HSE06 on r2SCAN geometries gives a Zn atom (bonded to 4 O; 3.43 Å from the defect) at interstitial H (charge -1; as a hydroxyl; nearest metals Zn at 2.6 Å, Zn at 2.7 Å, In at 2.7 Å, In at 2.9 Å and Zn at 3.4 Å) in amorphous InGaZnO4 (remark: such values missed their lab check; a learned potential made the glass; it may ionize in a larger cell; metals trap two of the electrons, and in HSE06 such forms are almost never as stable as charge +1) a quadrupole coupling C_Q of ⁶⁷Zn of -23.0 MHz.